Calculated properties

HSE06 + spin-orbit coupling run on molybdenum trioxide (Cmcm), electrons as charge carriers finished: Seebeck coefficient at 300 K (doping 1e+18 per cm³) = -461 μV/K, Seebeck coefficient at 300 K (doping 1e+19 per cm³) = -263 μV/K, Seebeck coefficient at 300 K (doping 1e+20 per cm³) = -84 μV/K, Seebeck coefficient at 300 K (doping 1e+21 per cm³) = -18 μV/K